DFT results

| compound | symmetry | system | functional | result |
|---|---|---|---|---|
| Sn₃Cd₂ZnO₆ | P4mm, tetragonal | at 6 GPa | rev-vdW-DF2 | calculated Eg 0.16 eV |
| Al₄IrCaSi₂ | P4/mmm, tetragonal | +1.2% shear strain between [100] and [001] | SOGGA | calculated Eg 0.00 eV |
| CuIrRuNb | Pmmm, orthorhombic | -1.2% biaxial strain in the (001) plane | optB88-vdW | electronic density of states near the Fermi level (within about 0.2 eV) 0.956 states/eV per atom; average electron speed at the Fermi level 2.762 10⁵ m/s; E_strained − E_unstrained 4.620 meV/atom; mean in-plane stress σ∥ (positive = tensile) -4.247 GPa |
| Zn₂SrTl₂S₄ | C2/m, monoclinic | - | r2SCAN meta-GGA | calculated Eg 2.28 eV |
| SrPb2SnTe3S | Pm | -1% uniaxial strain along [100] | HLE17 | electron effective mass 0.36 m_0 |
| Zr8Co2N | C2/m | - | r2SCAN meta-GGA | cell length a 16.03 angstrom; b lattice parameter 3.294 angstrom; c 7.910 angstrom; calculated density 6.887 g/cm³; average nearest-neighbor distance ⟨dNN⟩ 2.447 angstrom; lattice parameter β (conventional cell) 95.73 deg |
| Pb₂Lu₂O₇ | Fd3̄m, cubic | on the lattice of Lu2Ru2O7 | MVS | calculated Eg 2.50 eV |
| Hf3FeRh2 | P4/mmm | - | MACE-MPA-0 (machine-learned potential) | K0 158 GPa |